{"formula": "V6IrSi", "sg": "F4132", "case": "(331) surface", "xc": "r²SCAN", "surface energy per unit area [J/m2]": 3.1}
{"formula": "Na2MgBr4", "sg": "Cmmm", "case": "(201) surface", "xc": "r²SCAN+rVV10", "surface energy per unit area [J/m2]": 0.2}
{"formula": "Ag2HgSnTe4", "sg": "I-42m", "case": "(001) surface, another cut", "xc": "r²SCAN+rVV10", "surface energy per unit area [J/m2]": 0.7}
{"formula": "Cr3CN", "sg": "Cmcm", "case": "(011) surface", "xc": "r²SCAN", "surface energy per unit area [J/m2]": 1.7}